We ran HISS on an O vacancy with 2 H atoms added near the interface between Al2O3 and cation-terminated In0.5Ga0.5As(001) (0.1 Å inside In0.5Ga0.5As from interface 1, the cation-terminated top In0.5Ga0.5As (001) surface capped by Al2O3) (remark: one site in one model; a metastable level in HSE06; the same calculation in HSE06 missed its lab check) and found that its +1/0 trap level above the In0.5Ga0.5As valence band edge is 0.07 eV.